AlAu (P2₁/m, No. 11), (010) surface, 5.2-Å-thick slab
functional: PBE
DOS near EF (about ±0.4 eV): 0.319 states/eV per atom

Al₅Co₂ (P6₃/mmc, No. 194), nickel at the aluminum position (next to 10 Al and 3 Co), 1 in every 20 substituted
functional: LDA
remark: doubtful: it includes the strain energy of another functional's geometry
substitution energy: 0.71 eV

Zr₂HfCN₂ (P3m1, No. 156), neutral missing nitrogen atom (next to 6 Zr), 24-atom cell, chemical potentials of the pure elements
functional: r2SCAN
E_form: 3.61 eV

SnSi₂Ge₃ (I4̄m2, No. 119), (100) surface, 6.1-Å-thick slab passivated with hydrogen
functional: PBE
theoretical energy band gap: 1.03 eV

ordered Ga₀.₅Al₀.₅P (Pmc2₁, No. 26)
functional: PBEsol
arithmetic mean of the Voigt and Reuss shear moduli: 47.73 GPa
E_VRH: 120.8 GPa

rutile-type iridium oxide, (001) surface, 8.0-Å-thick slab
functional: PBE
⟨dNN⟩: 1.934 Å
distance between the top and bottom atomic planes of the slab: 6.361 Å
minimum nearest-neighbour distance: 1.898 Å

NiCuAlIn (I4/mmm)
functional: PBEsol
DOS near EF (about ±0.4 eV): 0.258 states/eV per atom

InAlSb2 (Cm), Hf substituting for In (site 1 of 2), 25% Hf
functional: r2SCAN
remark: doubtful: the moment doesn't fit the electron count, so bands are partly filled on this k-mesh
total spin magnetic moment of the cell: 0.875 Bohr magnetons
highest spin magnetic moment among all atomic sites: 0.425 Bohr magnetons

ordered Ga₂.₅Al₀.₅N₂As (P3m1, No. 156), oxygen at the nitrogen position (site 2 of 4), 1 in every 12 substituted
functional: WC
remark: doubtful: it includes the strain energy of another functional's geometry
substitution energy: -1.35 eV

breithauptite (NiSb) (P63/mmc), Ge substituting for Sb, 1 in 16
functional: PBEsol
DOS near EF (about ±0.4 eV): 0.514 states/eV per atom

InAlSc₄N₆ (Cmmm, No. 65)
functional: HSE06
theoretical energy band gap: 1.53 eV

GeBi2Te4 (R3m), neutral Te vacancy (next to 3 Bi), 28-atom cell
functional: HSE06@PBE
theoretical largest spacing between adjacent energy levels near the Fermi level: 0.513 eV
theoretical gap between the highest occupied and lowest unoccupied levels: 0.513 eV
measured: undoped GeBi2Te4 (R-3m): band gap = 0.2 eV (0 K)

chalcopyrite CuAlSe2 (I-42d), (110) surface, 4.0 Å film
functional: RPBE
remark: doubtful: it includes the strain energy of another functional's geometry
surface energy: 0.23 J/m2

rock-salt thorium mononitride (Fm3̄m, No. 225), bromine at the nitrogen position, 1 in every 16 substituted
functional: r²SCAN+SOC
remark: doubtful: it includes the strain energy of another functional's geometry
substitution energy: 3.19 eV

Cd3Al2SnO8 (Cm)
functional: PBEsol
cell length a: 18.06 Å
unit-cell edge length b: 3.288 Å
lattice parameter c: 5.819 Å

BiSbSeTe₂ (R3m, No. 160)
functional: PET-OMat-S+D3(BJ) (machine-learned potential)
bulk modulus K: 36 GPa

ordered W₀.₅Mo₀.₅S₁.₅Te₀.₅ (Pmn2₁, No. 31), two-dimensional (2D) nanosheet, 2L
functional: HSE06@PBE
remark: doubtful
E_vac − E_VBM: 6.03 eV

InAu₃ (Pmmn, No. 59)
functional: r2SCAN
DOS near EF (about ±0.4 eV): 0.271 states/eV per atom

ordered AlP₀.₅As₀.₅ (R3m, No. 160)
functional: HSE06@PBE
theoretical energy band gap: 2.10 eV

ordered W₀.₂₅Mo₀.₇₅S₂ (P6̄m2, No. 187), neutral native tungsten interstitial, supercell size: 48 atoms
functional: rVV10
displacement d_max of the most displaced host atom: 0.245 Å

Bi2BrCl5, sheet
functional: HSE06@PBE
remark: doubtful
E_vac − E_VBM: 8.30 eV

ZnSe, (110) film, about 8 Å thick, with Te for the outermost Se
functional: PBEsol
E_vac − E_VBM: 5.02 eV

ordered In₀.₅Ga₀.₅N (P3m1, No. 156)
functional: PBEsol
cell length a: 3.354 Å
lattice parameter c: 5.500 Å
volumetric mass density: 6.587 g cm⁻³
⟨dNN⟩: 1.993 Å
minimum nearest-neighbour distance: 1.923 Å

ordered Sc₀.₃₇₅Ga₀.₂₅Al₀.₃₇₅N (Pm, No. 6)
functional: PET-OMat-S (machine-learned potential)
volume per atom: 12.3 Å3/atom

NiCuZn2 (Pmmm)
functional: PBEsol
cell length a: 2.638 Å
unit-cell edge length b: 3.404 Å
lattice parameter c: 5.292 Å

ordered Cd₀.₅Zn₀.₅Te₀.₇₅Se₀.₂₅ (R3m, No. 160)
functional: PET-OMAD-S (machine-learned potential)
volume per atom: 29.5 Å3/atom

WMoTe4 (Pm), sheet, 1 layer
functional: PBE+D3(BJ)
workfunction: 4.40 eV

1T-titanium diselenide, two-dimensional (2D) nanosheet, 3L
functional: rev-vdW-DF2
DOS near EF (about ±0.2 eV): 0.309 states/eV per atom

ordered Rb₀.₅Li₀.₅F (C2/c, No. 15), (001) surface, 3.9-Å-thick slab
functional: PBEsol
surface energy: 0.40 J/m2

ordered In₀.₆Al₀.₄As (Imm2, No. 44)
functional: PET-OMAD-S (machine-learned potential)
arithmetic mean of the Voigt and Reuss shear moduli: 28.04 GPa
E_VRH: 72.45 GPa
Poisson's ratio (Voigt–Reuss–Hill average): 0.292
empirical Vickers hardness estimate: 4.235 GPa
polycrystalline longitudinal sound velocity: 4.390 km s⁻¹
polycrystalline transverse sound velocity: 2.381 km s⁻¹

ScZrCu2 (P4/mmm), (110) surface, 4.5 Å film
functional: r2SCAN
remark: doubtful: it includes the strain energy of another functional's geometry
surface energy: 1.49 J/m2

2H-silicon carbide, (101̄0) surface, 5.4-Å-thick slab passivated with hydrogen
functional: HSE06@PBE
theoretical minimum vertical band gap: 4.551 eV
measured: bulk SiC (3C, F-43m): smallest direct gap = 6.0 eV (298 K)